With r²SCAN, we obtain for rhodium dissolved at low concentration in tetragonal pentatungsten trisilicide (remark: it replaces W; with a chemical potential of 0.0 eV for the replaced atom) a solution energy referenced to the solute's elemental chemical potential of -0.30 eV. With r²SCAN, we obtain for the (111) surface of Ti6Ir7Al16 (Fm-3m) (ending in 3 Ti over 3 Al) a work function of 4.08 eV. With r²SCAN, we obtain for the (110) face of AuCu4Y (F-43m) (terminated by 2 Cu, with YCu2Au beneath) a work function of 4.30 eV. With r²SCAN+rVV10 with HSE06 band edges, we obtain for a tellurium vacancy in ordered MgTe0.5Se0.5 (Cm) (2a position (0.67, 0, 0.53), optimal growth conditions for forming this defect) (remark: further charges may be stable) an E_f(q = +2, E_F = E_VBM) of -1.04 eV, an E_f(q = +1, E_F = E_VBM) of 0.49 eV, an E_f(q = 0, E_F = E_VBM) of 1.96 eV, an E_f(q = -1, E_F = E_VBM) of 4.82 eV and an E_f(q = -2, E_F = E_VBM) of 8.34 eV. With r²SCAN+rVV10 with HSE06 band edges, we obtain for a zinc antisite on the cadmium site in ordered Cd0.8Zn0.2Se (R3m) (3a position (0, 0, 0.2), optimal growth conditions for forming this defect) an E_f(q = 0, E_F = E_VBM) of -0.02 eV. With r²SCAN, we obtain for the (100) surface of NaMoSbO5 (P21/c) (ending in Sb over O, from the bulk band edges) an ionisation energy of 5.79 eV. With r²SCAN on a learned potential's paths, we obtain for diffusion of interstitial silver in B2 AgMg (Pm-3m) (path: the easiest) a migration barrier of 0.09 eV. With PBE0, we obtain for a defect pair of an yttrium-for-hafnium substitution and a tin-for-hafnium substitution in monoclinic hafnia a pair binding energy (energy released on pairing) for Sn_Hf× + Y_Hf× ⇌ (Sn_Hf-Y_Hf)× of 0.24 eV, a pair binding energy (energy released on pairing) for Sn_Hf× + Y_Hf′ ⇌ (Sn_Hf-Y_Hf)′ of 0.09 eV and a pair binding energy (energy released on pairing) for Sn_Hf′′ + Y_Hf′ ⇌ (Sn_Hf-Y_Hf)′′′ of -0.36 eV. Calculations on Se on Ge's site in diamond-cubic Ge (Fd-3m) (in the growth that favours it most) with r²SCAN with HSE06 band edges (remark: further charges may be stable) yield a formation energy for E_F in the middle of the band gap of 1.90 eV. Calculations on the (001) face of GdGe2Ru2 (I4/mmm) (Ge-terminated, with 2 Ru beneath and, on the other side, Gd-terminated, with Ge beneath) with r²SCAN yield an average surface energy of 1.34 J/m² and a mean tensile surface stress averaged over in-plane directions of 0.4 N/m. With r²SCAN, we obtain for the (110) surface of Zn2Si2As3P (C2) (ending in half a plane of Zn over As, from the bulk band edges) an ionisation energy of 5.30 eV. With HSE, we obtain for a platinum-for-zirconium substitution in monoclinic zirconium dioxide an E(4-/2-) - E_VBM of 4.57 eV and an E_CBM - E(4-/2-) of 0.69 eV. With r²SCAN+rVV10 with HSE06 band edges, we obtain for a sulfur antisite on the arsenic site in AsInS4 (I-4) (in the growth environment that most promotes this defect) an E_f(q = +1, E_F = E_VBM) of 0.45 eV, an E_f(q = 0, E_F = E_VBM) of 1.65 eV and an E_f(q = -1, E_F = E_VBM) of 3.23 eV. With r²SCAN+rVV10 with HSE06 band edges, we obtain for a bismuth antisite on the yttrium site in BiSe3Y (P21/m) (in the growth environment that most promotes this defect) (remark: further charges may be stable) a formation energy for E_F in the middle of the band gap of 0.05 eV. Calculations on the (100) surface of In4Sb3As (P-43m) (ending in half a plane of SbAs over 2 In) with r²SCAN+rVV10 yield a scalar surface stress ½ Tr f (positive if tensile) of 0.8 N/m. With r²SCAN, we obtain for the (10-11) face of manganese(II) hexacyanoferrate(II) (P-31m) (terminated by a half layer of N, with C, a half layer of N and MnC beneath) a surface energy σ of 0.76 J/m².